Formula  Symmetry  Case  Method  Thermopower at 600 K for a doping level of 1e+18 cm⁻³ [μV/K]  Thermopower at 600 K for a doping level of 1e+19 cm⁻³ [μV/K]  Thermopower at 600 K for a doping level of 1e+20 cm⁻³ [μV/K]  Thermopower at 600 K for a doping level of 1e+21 cm⁻³ [μV/K]
InCdSbTe  R3m  hole transport  HSE06 + SOC  473  288  141  46